DFT results

Crystal	Symmetry	System	Theory	Remark	Result
CaCu2SiTe4	I-42m	-	r²SCAN	-	lowest optical phonon at the zone centre (negative if imaginary) 28.45 cm⁻¹; mean electronic relative permittivity 8.529; long-wavelength refractive index (mean over directions) 2.920
Ac2Lu2Te3S3	Cm	-	PBEsol	-	energy of formation -1.8 eV per atom
Cd2SeS	P3m1	4 + 4 superlattice	HISS	-	theoretical band gap 2.0 eV
Rb2LaYO4	P2/m	-	LDA	-	bulk modulus 87 GPa
NaClF2	R-3m	-	PBEsol	-	volume 17 Å³ per atom
AgInSn2	P4/mmm	+4.5% shear deformation between [100] and [001]	r²SCAN	-	theoretical band gap 0.0 eV
BaScAgS2Se	Cmcm	at a pressure of 3 GPa	DD-PBE0	-	theoretical smallest direct gap 2.083 eV
YGaO2S	P4mm	-	PET-OMAD-S (machine-learned potential)	without LO-TO splitting	top optical phonon 552 cm⁻¹
stannite-type Ag2ZnSnS4	-	biaxially strained by +0.5% in the (001) plane	r²SCAN+rVV10	-	energy relative to the unstrained cell 0.204 meV/atom; mean in-plane stress, positive in tension 0.291 GPa
Ag2ZnSiSTe3	Cm	-	HISS	-	bulk modulus 50 GPa
Sn3Pb3S2Se4	C2	-1% biaxial strain in the (010) plane	PET-OMat-S (machine-learned potential)	-	energy relative to the unstrained cell 1.433 meV/atom; mean in-plane stress, positive in tension -0.815 GPa
ZnZrF6	R-3	ε_[0001] = -1.6%, uniaxial	HSE06+BSE	-	binding energy of the lowest direct exciton 2.593 eV; energy of the lowest bright exciton 6.567 eV; refractive index at 589 nm with excitons 1.532
ScNbRu4	F-43m	-	HSE06	-	volume 15 Å³ per atom
Ba2GaBiO6	Fm-3m	-	PBEsol	-	shear modulus (Hill average) 78.10 GPa; Young's modulus (Hill average) 195.3 GPa; elastic constant C11 216.9 GPa; elastic constant C12 86.95 GPa; elastic constant C44 88.33 GPa; Poisson's ratio (Hill average) 0.250
NbP2	C2/m	-	PBEsol	without LO-TO splitting	top optical phonon 436 cm⁻¹
LuOI	P4/nmm	-	HSE06+D3(BJ)	-	theoretical smallest direct gap 4.561 eV
CsRbK2MgAs2	R3m	-	PBEsol	-	hole mass (harmonic mean over directions) 1.541 m_e
Sr2Cu2HfSe5	C2/m	-	HISS+SOC	-	theoretical smallest direct gap 1.310 eV
La3SnO	Pm-3m	-	SevenNet-l3i5 (machine-learned potential)	-	energy of formation -1.6 eV per atom
Cd2HgZn2Se5	R3m	-	PBEsol	doubtful	lattice thermal conductivity across the c axis at 300 K 2.276 W/(m K); lattice thermal conductivity along the c axis at 300 K 0.993 W/(m K); mean lattice thermal conductivity at 300 K with a single isotope of each element 1.877 W/(m K)
NbNiB	P-62m	-	MACE-MPA-0 (machine-learned potential)	-	elastic constant C44 143.4 GPa; Poisson's ratio (Hill average) 0.294; longitudinal speed of sound in a polycrystal 6.695 km/s; transverse speed of sound in a polycrystal 3.619 km/s; elastic Debye temperature 539.3 K
RbLaO2	R3m	-	LDA	doubtful	hole mass (harmonic mean over directions) 2.736 m_e
Fr2Ga2As2O	C2/m	-	BEEF-vdW	-	lowest optical phonon at the zone centre (negative if imaginary) 34.21 cm⁻¹
alpha-V2O5	Pmmn	+4.5% axial strain along [010] at fixed cross-section	r²SCAN	-	energy relative to the unstrained cell 15.62 meV/atom; uniaxial stress, positive in tension 8.476 GPa
ZrPtPdMg	F-43m	-	r²SCAN	-	theoretical band gap 0.0 eV
LaBiO3	R-3	-	HSE06	-	theoretical smallest direct gap 4.088 eV
MnWB4	Immm	-	PBEsol	-	density of states within about 0.4 eV of the Fermi level 0.479 states/eV per atom; spin polarisation near the Fermi level 15.67 %; highest zone-centre vibration of the computed cell 876.0 cm⁻¹; largest spin moment on one atom 2.531 μB
InAl3P2Sb2	P-4m2	-	PBEsol	-	energy of formation -0.2 eV per atom
LaAlPAs	R3m	-	r²SCAN+D3(BJ)-ATM	-	volume 29 Å³ per atom
MgLaPd2Si	I-4m2	-	PBEsol	-	volume 19 Å³ per atom
Zr6SeS3	Amm2	-	HSE06+D3(BJ)	-	energy of mixing from Zr3Se2 and Zr3S2 in the I4/mmm structure 13.39 meV/atom
PbMgSnTe3	Imm2	-	PBEsol	-	lowest optical phonon at the zone centre (negative if imaginary) 40.20 cm⁻¹